DFT results

Q: What does PBEsol give for IrAl (CsCl prototype), Σ3 (112)[1-10] symmetric tilt grain boundary, P on Ir site (one solute atom per 0.88 nm²) (remark: not checked against measurements)?
A: The segregation energy from a substitutional site in bulk IrAl (negative if bound) (most stable site) is -0.93 eV.